{"formula": "LaNbO4", "sg": "C2/m", "xc": "r2SCAN", "density ρ [g cm⁻³]": 4.878, "average nearest-neighbour interatomic distance [Å]": 1.993, "a [Å]": 14.01, "b [Å]": 4.011, "unit-cell edge length c [Å]": 7.439, "lattice parameter β (conventional cell) [deg]": 105.4, "measured": "LaNbO4 (monoclinic, C2/c): density 5.906 g/cm³ (powder, X-ray density, XRD unit cell)"}
{"formula": "Al1 B8 In2 Ta1", "sg": "P6/mmm, #191", "xc": "r2SCAN", "density ρ [g cm⁻³]": 6.396, "average nearest-neighbour interatomic distance [Å]": 2.072, "a [Å]": 3.043, "unit-cell edge length c [Å]": 16.97, "mean In-site bond distance (CN = 12) [Å]": 3.059}
{"formula": "H2Br3", "sg": "Fdd2", "xc": "rVV10", "density ρ [g cm⁻³]": 3.469, "b [Å]": 23.53, "unit-cell edge length c [Å]": 14.87}
{"formula": "Ta2Te3Se", "sg": "P-3m1", "xc": "r²SCAN+D3(BJ)", "density ρ [g cm⁻³]": 8.740, "average nearest-neighbour interatomic distance [Å]": 2.707, "a [Å]": 7.259, "unit-cell edge length c [Å]": 6.859, "average distance from Se to its 3 nearest neighbors [Å]": 2.600, "average distance from Te to its 3 nearest neighbors [Å]": 2.785}
{"formula": "Ca1 O1 Te1 Zn1", "sg": "P63mc, #186", "xc": "r2SCAN", "density ρ [g cm⁻³]": 4.806, "average nearest-neighbour interatomic distance [Å]": 2.202, "a [Å]": 4.047, "unit-cell edge length c [Å]": 12.14, "mean Ca-site bond distance (CN = 3) [Å]": 2.383}
{"formula": "Be3 Cd2 S1 Te4", "sg": "R3m, #160", "xc": "r2SCAN", "density ρ [g cm⁻³]": 5.166, "average nearest-neighbour interatomic distance [Å]": 2.472, "a [Å]": 4.139, "unit-cell edge length c [Å]": 51.64, "mean Be-site bond distance (CN = 4) [Å]": 2.494}
{"formula": "Ge2 Mg1 Rh2 Y1", "sg": "P-3m1, #164", "xc": "r2SCAN", "density ρ [g cm⁻³]": 7.367, "average nearest-neighbour interatomic distance [Å]": 2.629, "a [Å]": 4.249, "unit-cell edge length c [Å]": 6.693, "mean Y-site bond distance (CN = 14) [Å]": 3.240}
{"formula": "Co1 Mn2 Ni1", "sg": "P4/mmm, #123", "xc": "PBEsol", "remark": "not the ground state", "density ρ [g cm⁻³]": 9.193, "average nearest-neighbour interatomic distance [Å]": 2.419, "a [Å]": 3.421, "unit-cell edge length c [Å]": 3.511, "mean Mn-site bond distance (CN = 12) [Å]": 2.440}
{"formula": "Al1 Hf4 N4", "sg": "I4/m, #87", "xc": "r2SCAN", "density ρ [g cm⁻³]": 11.99, "average nearest-neighbour interatomic distance [Å]": 2.159, "a [Å]": 6.996, "unit-cell edge length c [Å]": 4.509, "mean Al-site bond distance (CN = 4) [Å]": 2.134}
{"formula": "Ga2 In1 N1 Sb2", "sg": "Imm2, #44", "xc": "r2SCAN", "density ρ [g cm⁻³]": 6.032, "average nearest-neighbour interatomic distance [Å]": 2.233, "a [Å]": 4.092, "b [Å]": 12.09, "unit-cell edge length c [Å]": 5.694, "mean In-site bond distance (CN = 2) [Å]": 2.322}
{"formula": "Be2 Mg1 S4 Zn1", "sg": "P-42m, #111", "xc": "r2SCAN", "density ρ [g cm⁻³]": 2.785, "average nearest-neighbour interatomic distance [Å]": 2.206, "a [Å]": 5.145, "unit-cell edge length c [Å]": 5.315, "average distance from S to its 4 nearest neighbors [Å]": 2.257}
{"formula": "AgAlTe2", "sg": "I-42d", "xc": "r2SCAN", "density ρ [g cm⁻³]": 5.279, "average nearest-neighbour interatomic distance [Å]": 2.674, "a [Å]": 6.369, "unit-cell edge length c [Å]": 12.10, "mean Te-site bond distance (CN = 4) [Å]": 2.715, "measured": "a = 6.309, c = 11.85 Å (chalcopyrite, 298 K)"}